{"formula": "glassy Ga2O3", "case": "Ga atom (bonded to 4 O; 2.88 Å from the defect) at interstitial H (charge -1; as H on metal; nearest metals Ga at 1.6 Å, Ga at 1.9 Å, Ga at 2.8 Å, Ga at 2.9 Å and Ga at 2.9 Å)", "xc": "LAK on r2SCAN geometries", "remark": "such values missed their lab check; a learned potential made the glass; usually not the lowest form at this charge", "gallium-71 quadrupolar coupling C_Q [MHz]": 13.7}
{"formula": "glassy InGaZnO4", "case": "Ga atom (bonded to 4 O; 3.87 Å from the defect) at an O vacancy (charge 0; the missing O was bonded to 1 In, 1 Ga and 2 Zn; nearest metals In at 1.7 Å, Zn at 1.9 Å, Zn at 2.1 Å, Ga at 2.6 Å and In at 3.3 Å)", "xc": "r2SCAN", "remark": "such values missed their lab check; a learned potential made the glass", "gallium-71 quadrupolar coupling C_Q [MHz]": 24.7, "electric field gradient asymmetry parameter": 0.36}